{"formula": "cubic RhGdTe", "sg": "F-43m", "xc": "r²SCAN", "largest site-resolved magnetic moment [μ_B]": 7.05, "saturation magnetic polarisation J_s [T]": 1.16, "ferromagnetic stabilization energy relative to the lowest competing magnetic order [meV per magnetic atom]": 3}
{"formula": "orthorhombic Cu2Ca3O5", "sg": "Immm", "xc": "r2SCAN+U", "shear modulus G [GPa]": 71, "E [GPa]": 180}
{"formula": "CaIn2Sb2", "sg": "P63/mmc", "case": "(0001) surface", "xc": "r2SCAN+rVV10", "surface energy γ [J m-2]": 0.76}
{"formula": "BaNdAl3O7", "sg": "Cmm2", "xc": "r²SCAN", "Debye sound velocity [km s⁻¹]": 3.84, "max. P-wave velocity V_P over all directions [km s⁻¹]": 7.20, "minimum acoustic velocity v_min over all propagation directions [km s⁻¹]": 2.72, "characteristic acoustic impedance of the polycrystalline material [MRayl]": 30.0, "amorphous limit of the lattice thermal conductivity at 300 K from the Cahill model [W/m-K]": 1.08}
{"formula": "orthorhombic Cu2PtSc", "sg": "Pmmn", "xc": "r²SCAN", "bulk modulus B_0 [GPa]": 143}
{"formula": "Sr2Cu15Zn2", "sg": "R-3m", "xc": "r²SCAN", "total magnetic moment per atom [μB per atom]": 0.00}
{"formula": "tetragonal TlSm2H2", "sg": "I4/mmm", "case": "(001) surface", "xc": "r²SCAN", "surface energy γ [J m-2]": 1.29}
{"formula": "orthorhombic Rb4As3", "sg": "Cmcm", "xc": "r2SCAN+rVV10", "largest site-resolved magnetic moment [μ_B]": 0.12, "saturation magnetic polarisation J_s [T]": 0.00, "ferromagnetic stabilization energy relative to the lowest competing magnetic order [meV per magnetic atom]": -13}
{"formula": "tetragonal AlLiTe2", "sg": "I-42d", "xc": "G0W0 with spin-orbit coupling", "calculated electronic band gap [eV]": 3.57}
{"formula": "cubic Rh3V", "sg": "Pm-3m", "xc": "r²SCAN", "electrical resistivity of a square nanowire 8 nm wide at 300 K (r2SCAN, with any SOC correction) [μΩ-cm]": 23.4, "electron transport relaxation time τ_tr at 300 K (Drude model, r2SCAN, incl. any SOC correction) [fs]": 14.6, "electron-phonon resistivity at 77 K in the Ziman approximation [μΩ-cm]": 1.32, "Drude plasma frequency from r2SCAN, SOC-corrected where applicable [eV]": 5.66, "r2SCAN phonon-limited temperature coefficient of resistivity α at 300 K with any correction for spin-orbit coupling [% per K]": 0.372, "maximum-to-minimum directional resistivity ratio from r2SCAN with any spin-orbit coupling correction": 1.00}
{"formula": "gamma-MoBi2O6", "case": "wavelength: 1550", "xc": "crystal optics for second-harmonic generation (r2SCAN's bands, shifted to HSE06's gap)", "Poynting-vector walk-off ρ (optimal PM direction, λ = 1550 nm) [deg]": 1.7, "optical birefringence at 1550 nm": 0.080, "shortest wavelength generated by phase-matched frequency doubling [nm]": 535}
{"formula": "orthorhombic Sc4LiGe4", "sg": "Pnma", "case": "(111) surface", "xc": "r²SCAN", "surface energy γ [J m-2]": 1.28}
{"formula": "orthorhombic AuPt8", "sg": "Immm", "xc": "r2SCAN+rVV10", "total magnetic moment per atom [μB per atom]": 0.00}
{"formula": "triclinic Ti6RaO13", "sg": "P-1", "xc": "r2SCANh", "total magnetic moment per atom [μB per atom]": 0.00}
{"formula": "trigonal Ga2MgH2F6", "sg": "P-3m1", "xc": "BSE on r2SCAN", "F K-edge linear dichroism [Mb]": 0.60, "BSE core-exciton binding energy of the first F K-edge peak [eV]": 3.5}
{"formula": "orthorhombic ZrY2N3", "sg": "Immm", "xc": "linear response in r2SCAN", "dimensionless e-ph coupling constant": 0.42}
{"formula": "wurtzite BP", "sg": "P63mc", "case": "(10-10) surface", "xc": "r2SCAN+rVV10", "ionization energy [eV]": 5.07}
{"formula": "rhombohedral AlFe3Y2", "sg": "R-3m", "case": "(0001) surface", "xc": "r²SCAN", "surface energy γ [J m-2]": 1.54}
{"formula": "orthorhombic TlEr", "sg": "Cmcm", "xc": "r²SCAN", "remark": "4f levels left out", "calculated electronic band gap [eV]": 0.00}
{"formula": "Bi2SeS2", "sg": "Pnma", "case": "wavelength: 589", "xc": "HSE06 with independent particles", "electronic contribution to the relative permittivity from HSE06 bands at the independent-particle level": 10.28}
{"formula": "orthorhombic GaAuSr", "sg": "Imm2", "xc": "r²SCAN", "heat of formation [eV/atom]": -0.73}
{"formula": "rhombohedral GaRh3Sr2", "sg": "R-3m", "xc": "r²SCAN", "mass density [g/cc]": 8.02, "energy relative to competing phases [meV per atom]": 3, "atomisation energy per atom [eV/atom]": 4.27, "DOS at the Fermi level [per eV per atom]": 0.40}
{"formula": "orthorhombic MgSrBaAs2", "sg": "Cmc21", "xc": "evGW0 from r2SCAN", "lowest direct quasiparticle bandgap at the evGW₀ level [eV]": 2.17}
{"formula": "orthorhombic POBr3", "sg": "Pnma", "case": "(120) surface", "xc": "r2SCAN+rVV10", "surface energy γ [J m-2]": 0.15}